Crystal & Space group & Case & Theory & Workfunction [eV] \\
\hline
monoclinic Ta$_{2}$W$_{3}$Si$_{10}$(100) & C2/m & 12.5 Å thick film & DFT (LDA) & 4.81 \\
FeB2 & - & (10-10) film, about 10 Å thick, with Ru for the outermost Fe & DFT (LDA) & 5.06 \\
tetragonal CaLa$_{4}$N$_{4}$(001) & I4/m & 7.9 Å thick film & AM05 & 1.03 \\
tetragonal YNbSi(100) & P4/nmm & 7.9 Å thick film & hybrid DFT (HSE06) & 3.73 \\